Calculated properties

crystal	space group	system	theory	remark	result	observed
monoclinic ThBrCl	P21/m	two-dimensional crystal, 2-layer	rev-vdW-DF2	-	N(E) within ~0.2 eV of E_F 0.478 states/eV per atom	-
(010)-oriented orthorhombic Rb2PdO2 surface	Cmc21	film thickness 5.6 Å	HSE06	-	surface energy γ 0.35 J m-2	-
FeGa3	P42/mnm	Br substituting for Ga (3-fold site), 1 in 24	r²SCAN	doubtful	calculated gap between the highest occupied and lowest unoccupied levels 0.000 eV	-
tetragonal MgHf12In3	P4/mmm	neutral antisite indium on the hafnium sublattice (site 4 of 5), pure-element reservoirs, 32-atom supercell	PBEsol	-	formation energy E_f -0.08 eV	-
(10-10)-oriented trigonal Fe7GaAl4 surface	P-3m1	film thickness 3.5 Å	LDA	-	N(E) within ~0.2 eV of E_F 0.937 states/eV per atom; spin polarization ratio near the Fermi energy -24.41 %; maximum site-projected spin moment 2.430 Bohr magnetons	-
LaPdBi2	-	(101) film, about 8 Å thick (on the ordered crystal's own axes), with Pb for the outermost Bi	PBEsol	-	N(E) within ~0.2 eV of E_F 0.499 states/eV per atom	-
Ca5Ge3O	Fmmm	In substituting for Ge (site 3 of 3), 1 in 12	HSE06	doubtful: it includes the strain energy of another functional's geometry	substitution energy 0.42 eV	-
trigonal Ba3Fe2BiO9	P-3m1	neutral barium vacancy (site 1 of 2), pure-element reservoirs, 30-atom supercell	HSE06	doubtful: it includes the strain energy of another functional's geometry	formation energy E_f 11.73 eV	-
orthorhombic Mg2MnGaN4	Pmn21	neutral antisite gallium on the manganese sublattice, pure-element reservoirs, 32-atom supercell	HSE06	doubtful: it includes the strain energy of another functional's geometry	formation energy E_f 1.38 eV	-
Sc6GeS5	C2/m	-	HISS	-	volume per atom 18.0 A^3/atom	-
(010)-oriented marcasite-type osmium ditelluride surface	-	film thickness 16.0 Å	N12	-	electron affinity (EA) 4.35 eV	-
rhombohedral GaAl5Sb6	R3	neutral hydrogen in an interstitial position, pure-element reservoirs, 48-atom supercell	r²SCAN	-	formation energy E_f 1.50 eV	-
tetragonal Y2CoAl4Ge2	I4/mmm	-	HSE06	-	N(E) within ~0.2 eV of E_F 0.173 states/eV per atom	-
chalcopyrite silver gallium disulfide	-	scandium substituting for silver, 1 in every 16 substituted	LDA	doubtful: the moment doesn't fit the electron count, so bands are partly filled on this k-mesh	calculated largest gap near E_F 0.770 eV; calculated gap between the highest occupied and lowest unoccupied levels 0.000 eV	undoped AgGaS2 (I-42d): band gap 2.56 eV
(010)-oriented orthorhombic HfTiSi2O8 surface	Immm	film thickness 9.4 Å	HISS	-	ionization potential 9.32 eV	-
rhombohedral Mo4CoGaSe2S6	R3m	-	PET-OMat-S (machine-learned potential)	-	transverse sound velocity v_t of the polycrystalline aggregate 2.783 km s⁻¹; Debye temperature derived from elastic moduli 353.6 K	-
(100)-oriented tetragonal NbSn2 surface	I4/mmm	film thickness 7.3 Å	r²SCAN	-	work function φ 4.30 eV	-
(100)-oriented orthorhombic Nb2CuSi2 surface	Immm	film thickness 5.5 Å	PBEsol	-	N(E) within ~0.2 eV of E_F 1.132 states/eV per atom	-
tetragonal Ru2IrSi3	P4/mmm	-	optB88-vdW	-	N(E) within ~0.4 eV of E_F 0.537 states/eV per atom	-
triclinic LaPdAl11	P-1	-	r2SCAN+rVV10	-	N(E) within ~0.4 eV of E_F 0.404 states/eV per atom	-
(11-20)-oriented trigonal BaGaGeH surface	P3m1	film thickness 10.8 Å	r2SCAN+D3(BJ)	-	ionization potential 3.60 eV	-
trigonal Hf5S8Se2	P3m1	phosphorus substituting for sulfur (site 6 of 8), 1 in every 24 substituted	HSE06+D3(BJ)	-	calculated gap between the highest occupied and lowest unoccupied levels 0.000 eV	-
monoclinic Pb5Sn3SSe7	Pm	neutral tin self-interstitial, pure-element reservoirs, 32-atom supercell	LDA	doubtful: it includes the strain energy of another functional's geometry	formation energy E_f 1.38 eV	-
YMnGe	-	(001) film, about 14 Å thick (on the ordered crystal's own axes), with Ga for the outermost Y	HISS	-	N(E) within ~0.2 eV of E_F 0.336 states/eV per atom; spin polarization ratio near the Fermi energy -59.95 %; maximum site-projected spin moment 4.093 Bohr magnetons	-
rhombohedral Sb2ScAlO6	R3m	-	r²SCAN	-	volume per atom 13.0 A^3/atom	-
stannite-type copper cadmium tin selenide	-	manganese substituting for copper, 25% Mn doping	r²SCAN	-	unit-cell parameter a 5.915 angstrom; unit-cell parameter c 11.68 angstrom; average nearest-neighbor distance at the 4-coordinate dopant site 2.533 angstrom; per-atom volume change ΔV/V_0 3.984 %	-
Ag2In3	P4/mbm	(100) surface, 11.2 Å film	LDA	-	calculated VBM–CBM gap 0.00 eV	-
(010)-oriented monoclinic FeCr2Se4 surface	C2/m	film thickness 9.0 Å	HSE12	-	maximum site-projected spin moment 3.594 Bohr magnetons	-
monoclinic AgGeSeS2	C2/m	two-dimensional crystal, 1 monolayer	HSE06+D3(BJ)	-	calculated VBM–CBM gap 0.00 eV	-
tetragonal Hf2MnRh	P4/mmm	-	HSE06	-	N(E) within ~0.2 eV of E_F 0.209 states/eV per atom	-
famatinite-type InGa3P4	I-42m	neutral In vacancy, 32-atom cell	mBJ	-	total spin magnetic moment of the cell 1.036 Bohr magnetons; maximum site-projected spin moment 0.140 Bohr magnetons	-
trigonal Zr2S	P-3m1	tellurium substituting for sulfur, 1 in every 9 substituted	PBEsol	-	N(E) within ~0.4 eV of E_F 0.581 states/eV per atom	-